Computed values

## H-decorated O vacancy near the interface of amorphous ZrO2 on amorphous Al2O3, distance from interface 1 into the amorphous Al2O3: 5.2 Å
DFT-r2SCAN results
remark: one site in one model; a metastable level in HSE06; the glass itself may hold the carrier; includes a wider rearrangement of the stack; the same calculation in HSE06 missed its lab check
(+1/0) charge transition level above the VBM of amorphous ZrO2: 3.87 eV